| compound | symmetry | case | functional | remark | result |
|---|---|---|---|---|---|
| LaRu<sub>2</sub>Ga<sub>2</sub>B | P4/mmm | - | r2SCAN meta-GGA | - | density of states within about 0.4 eV of the Fermi level 0.316 states/eV per atom |
| Cr<sub>2</sub>AlC | R-3m | (11-20) surface plane, 5.6 Å thick layer | HSE06 hybrid DFT | - | work function 3.95 eV |
| VW<sub>5</sub>Mo<sub>6</sub> | Immm | neutral vanadium on the Mo site (next to 1 V and 7 W), pure-element reservoirs, 24-atom supercell | HSE06 hybrid DFT | doubtful: it includes the strain energy of another functional's geometry | formation energy -0.26 eV |
| PdCu5 | Cmmm | Pt substituting for Cu (site 1 of 3), 1 in 30 | optB88-vdW | - | density of states within about 0.4 eV of the Fermi level 0.309 states/eV per atom |
| chalcopyrite AgGaS2 | I-42d | B substituting for Ga, 1 in 8 | r2SCAN meta-GGA | - | lattice constant a 5.722 Å; lattice constant c 10.15 Å; mean distance from the doped site to its 4 nearest neighbours 1.958 Å; change in volume per atom -3.435 % |
| Nb<sub>6</sub>Si<sub>5</sub> | C2/c | Ta<sub>Nb</sub> (8-fold site), 1 of 24 replaced | r2SCAN meta-GGA | - | lattice constant a 9.473 Å; lattice constant b 16.78 Å; lattice constant c 5.199 Å; mean distance from the doped site to its 8 nearest neighbours 2.632 Å; change in volume per atom -0.037 % |
| Mn<sub>4</sub>VFeAl<sub>2</sub> | P4/mmm | - | RPA@PBEsol | doubtful: it includes the strain energy of another functional's geometry | energy of mixing from Mn2FeAl and Mn2VAl in the Fm-3m structure 11.14 meV/atom |
| AgAu2Sn | Cmc21 | - | AM05 | doubtful: it includes the strain energy of another functional's geometry | energy of mixing from Au3Sn and Ag3Sn in the Cmcm structure -22.34 meV/atom |
| AgNi<sub>3</sub>In | C2/m | - | DFT (PBEsol) | - | net magnetic moment 0.00 μB/atom |
| Mg<sub>6</sub>PtAg<sub>2</sub> | P-3m1 | (10-10) surface plane, 4.1 Å thick layer | HSE06 hybrid DFT | doubtful | density of states within about 0.2 eV of the Fermi level 0.324 states/eV per atom |
| MgTiIrRh | F-43m | neutral Mg-on-Ir antisite, 32-atom cell, from the pure elements | r2SCAN meta-GGA | - | formation energy 2.50 eV |
| BaYZn<sub>2</sub>Ge<sub>2</sub> | P-3m1 | (11-20) surface plane, 6.4 Å thick layer | r2SCAN meta-GGA | - | mean distance to the nearest neighbour 2.730 Å; distance between the film's outermost nuclei 4.777 Å; shortest distance between two atoms 2.471 Å |
| Y<sub>2</sub>RhZn<sub>6</sub> | P-3m1 | (11-20) surface plane, 11.1 Å thick layer | SG4 | doubtful: it includes the strain energy of another functional's geometry | surface energy 1.45 J/m2 |
| RuIr3 | Pm-3m | (111) surface, 8.8 Å film | HSE06 hybrid DFT | - | work function 5.45 eV |
| AgCd<sub>2</sub>AlTe<sub>4</sub> | I-42m | - | mTASK | - | hole mass (harmonic mean over directions) 0.469 m_e |
| Ta3MoC4 | Pm-3m | - | r2SCAN meta-GGA | - | volume 11.0 Å³/atom |
| LaYN<sub>2</sub> | P4/mmm | - | WC | - | volume 16.3 Å³/atom |
| Fe<sub>5</sub>B<sub>2</sub> | Cmmm | (100) surface plane, 5.8 Å thick layer | AM05 | - | density of states within about 0.2 eV of the Fermi level 0.990 states/eV per atom; spin polarisation near the Fermi level -46.93 %; largest spin moment on one atom 3.039 μB |
| SrAu<sub>6</sub>Ge | R-3m | (10-10) surface plane, 9.9 Å thick layer | r2SCAN meta-GGA | - | mean distance to the nearest neighbour 2.674 Å; distance between the film's outermost nuclei 8.283 Å; shortest distance between two atoms 2.465 Å |
| HfIr5Al4 | P4/mmm | (110) surface, 4.2 Å film | HSE06 hybrid DFT | doubtful: it includes the strain energy of another functional's geometry | surface energy 2.52 J/m2 |
| PdAgTl<sub>2</sub>Cl<sub>6</sub> | Fm-3m | Pb<sub>Tl</sub>, 1 of 8 replaced | optB88-vdW | doubtful: it includes the strain energy of another functional's geometry | substitution energy -0.12 eV |
| Co<sub>2</sub>Ag<sub>2</sub>Cu | C2/m | (001) surface plane, 16.6 Å thick layer | HSE06 hybrid DFT | - | density of states within about 0.2 eV of the Fermi level 0.246 states/eV per atom; spin polarisation near the Fermi level -10.31 %; largest spin moment on one atom 2.173 μB |
| V<sub>2</sub>TaNb<sub>2</sub>C<sub>5</sub> | C2/m | neutral Vac<sub>C</sub> (next to 2 Nb and 4 V), simulation box of 30 atoms | r2SCAN meta-GGA | - | density of states within about 0.4 eV of the Fermi level 0.456 states/eV per atom |
| TaMo<sub>2</sub>Se<sub>6</sub> | Cm | - | HSE06+D3(BJ) | doubtful: it includes the strain energy of another functional's geometry | formation energy -0.79 eV/atom |
| MnAg3Se4 | I-42m | Mo substituting for Mn, 1 in 4 | HSE03 | - | net spin moment of the cell 7.05 μB; largest spin moment on one atom 3.961 μB |
| HfSnS<sub>4</sub> | Pmc2<sub>1</sub> | two-dimensional structure, 3-layer-thick film | DFT-LDA | - | ionization energy 6.70 eV |
| Sc<sub>2</sub>In<sub>2</sub>TeSe<sub>3</sub> | R3m | - | MACE-MPA-0 (machine-learned potential) | - | volume 27.3 Å³/atom |
| LaGaSe<sub>2</sub> | Pm | - | DFT (PBEsol) | doubtful | mean electronic relative permittivity 14.57; long-wavelength refractive index (mean over directions) 3.817 |
| Ti<sub>3</sub>FeIr<sub>2</sub> | P4/mmm | (110) surface plane, 8.2 Å thick layer | r2SCAN meta-GGA | doubtful | density of states within about 0.2 eV of the Fermi level 0.651 states/eV per atom; spin polarisation near the Fermi level -22.39 %; largest spin moment on one atom 2.590 μB |
| Sr<sub>4</sub>Ca<sub>3</sub>Zn<sub>2</sub> | C2/m | (010) surface plane, 8.5 Å thick layer | WC | - | density of states within about 0.2 eV of the Fermi level 0.914 states/eV per atom |
| Pb<sub>3</sub>Zn<sub>2</sub>S<sub>5</sub> | C2/m | - | DFT (PBEsol) | without LO-TO splitting | highest zone-center phonon frequency 349 cm-1 |
| HfNi6Sb | P4/mmm | Ta substituting for Hf, 1 in 4 | HISS | - | density of states within about 0.4 eV of the Fermi level 0.371 states/eV per atom |